According to r2SCAN, a pair made of Si-site Mg and a missing Si atom in 4H-silicon carbide (on the quasi-cubic site of Si and the quasi-cubic site of Si, net spin 0 μB at charge 0 and 1 μB at charge -1, in a metastable form at charge -1) (remark: the same atoms are lower as another defect; the spin is unsure; may be a broken-symmetry spin state; this method missed its lab check) has a charge-state transition level (-/0) referenced to the VBM of 1.26 eV and a charge-state transition level (-/0) under the CBM of 1.35 eV.

At the harmonic transition-state theory on rev-vdW-DF2 level, the reaction Mo(CH2CHCH2)Cp(CO)2* → Mo(CH2CHCH2)(CO)2* + (Cp)* on Mo(321) precovered with 10.8 NH per nm² (1.67 nm² cell) (remark: this method missed its lab check on clean surfaces' barriers; the path may rise further; only an estimate, as no saddle converged; may be too fast, as any rise to the separated fragments isn't counted) shows a log10 of the reactive sticking coefficient at 300 °C, neglecting site blocking by the layer of -16.2.

At the r2SCAN on HSE06 geometries level, a Mn interstitial defect in zinc blende SiGe (space group F-43m) (an ordered alloy, charge +2, spin 5/2, about Td symmetry, nucleus: Si with 4 Ge at 2.40 to 2.47 Å and 1 Mn at 2.51 Å, 2.51 Å from the atom with the most spin, mean of 4 alike) shows a net spin within the atom's Voronoi cell of 0.053 electrons.

According to r2SCAN + T-matrix and Boltzmann transport, interstitial Cu in rutile SnO2 (space group P42/mnm) (charge +2, 1 unpaired electron, no free-carrier scattering, 1e20 defects/cm³, 300 K, relaxation-time approximation) (remark: this method missed its lab check on dopants that give free carriers; the defect's scattering is probably a little low; leaves out scattering by the defect's spin or reorientation) has a cut-off frequency below which phonon modes account for 50% of the lattice heat conduction of 2.4 THz and a phonon mean free path Λ corresponding to a normalized cumulative thermal conductivity of 50% of 74 nm.

According to r2SCAN+rVV10, a shorted capacitor of wurtzite Al0.67Sc0.33N (0001) on Mo(110) and under Ru(0001) (8 cation planes thick, ordered alloy with zigzag chains of the rarer cation, bcc Mo and hcp Ru strained to fit the film, abrupt single-domain model, polarized away from the top interface) (remark: not checked against measurements) has a mid-film out-of-plane polarization as a fraction of the bulk value of 99 %.

According to r2SCAN, Si-substituted cubic BN (F-43m) ([Si] = 2.7×10²¹ cm⁻³, 3.12% of N sites) (periodic array of neutral dopants, at the undoped r2SCAN lattice, site symmetry 3m, no spin-orbit coupling) (remark: not checked against measurements; another form is close in energy, and other methods may prefer it) has a shift on doping of the fourth-lowest level into which the valence band edge splits (majority spin) of 1.625 eV and a spectral weight of the fourth-lowest level into which the valence band edge splits (majority spin) of 16 %.

According to optB86b-vdW on r2SCAN geometries, Ni-site Ir in Ni2Si (dinickel silicide) (space group Pnma) (the lowest of the inequivalent sites, rich limits set by the pure elements or spontaneous vacancies, ignoring other compounds) (remark: not checked against measurements) has a dissolution energy of Ir from bulk Ir (Ni-rich) of 0.08 eV and a dissolution energy of Ir from bulk Ir (Si-rich) of -0.72 eV.

According to r2SCAN on r2SCAN+rVV10 geometries, an Al atom (in CH3Al; bonded to C, and to 3 Co of the surface) of reacted AlMeCl2 (split into CH3Al (on Co) and 2 × Cl (on Co)) on bare Co(0001) slab (coverage 1.19 per nm²) (remark: other products may be lower) has an atoms-in-molecules (AIM) charge on Al in the ground state of 1.75 e, a QTAIM charge of Al in the presence of the core hole, including the hole's charge of 0.71 e and an increase in the adsorbate's Bader electron population with the core hole (an overestimate of the charge transfer) of 1.89.